Q: What does r²SCAN give for Ca1 F1 S1 (C2/m) (remark: without LO-TO splitting)?
A: The highest optical phonon frequency at Γ is 544 cm-1.

Task: estimate the MN15-L result for Au2 In1 Sb1 (P4/mmm) (-0.5% [100] uniaxial strain).
Answer: near-Fermi-level density of states (DOS, window half-width ≈ 0.2 eV) 0.411 states/eV per atom and average v_F 10.49 10⁵ m/s

Q: What does r²SCAN give for zircon-type LuCrO4 (FM ordering)?
A: The total magnetic moment per atom is 0.17 Bohr magnetons per atom.

Q: What does PBEsol+DMFT give for Ge4 Ni3 (R-3m)?
A: The largest local d moment surviving at long times in the paramagnet is 0.042 μB, the max. instantaneous d moment is 0.995 μB and the quasiparticle mass enhancement is 1.142.

Q: What does r²SCAN give for Nb1 S4 Ta1 (P-3m1) ((0001) biaxial strain, ε_∥ = +2%, ε_⊥ = 0)?
A: The calculated VBM–CBM gap is 0.00 eV.

Q: What does r²SCAN give for O6 Pd1 Ta2 (P42/mnm)?
A: The spectral reflectance at 589 nm is 21.97 %, the n(589 nm) is 2.506, the extinction coefficient at 589 nm is 0.744, the n(193 nm) is 1.886 and the extinction coefficient at 193 nm is 1.100.

Task: estimate the rev-vdW-DF2 result for LaIr2Sn2 (I4/mmm).
Answer: average volume per atom 22.7 A^3/atom

Task: estimate the GGA-PBEsol result for CoNi3Cu4 (P-4m2).
Answer: minimum optical phonon frequency ω_min at the Γ point (imaginary modes negative) 140.7 cm-1

Q: What does HSE give for Cd2 Hg2 Mg1 Te5 (R3m)?
A: The formation energy is -0.55 eV/atom.

Task: estimate the PET-OMat-S (machine-learned potential) result for Pb3MgS4 (Pmm2).
Answer: compression modulus 39 GPa

Task: estimate the GGA-PBEsol result for Nb6C5N (P-31m) (-1.5% biaxial strain in the (0001) plane, other dimensions held).
Answer: calculated VBM–CBM gap 0.00 eV

Q: What does HSE give for Mo1 N5 Ti4 (I4/mmm)?
A: The compression modulus is 324 GPa.

Task: estimate the r2SCAN+D3(BJ) result for As1 La1 O3 (R3m) (fixed LuAsO3 cell).
Answer: calculated direct gap E_g,dir 3.717 eV

Q: What does r²SCAN give for Fe1 K1 O3 (R-3)?
A: The total magnetic moment per atom is 0.00 Bohr magnetons per atom.

Task: estimate the GGA-PBEsol result for Al6 Ir1 Ni4 Ru1 (I4mm).
Answer: near-Fermi-level density of states (DOS, window half-width ≈ 0.4 eV) 0.408 states/eV per atom, G_VRH 92.60 GPa, Young's modulus (Voigt–Reuss–Hill average) 239.1 GPa, C11 327.9 GPa, C12 85.92 GPa and C13 160.2 GPa

Q: What does HSE12s give for Mo2CrTaN4 (P-3m1) (on the lattice of Mo2CrRuN4)?
A: The compression modulus is 398 GPa.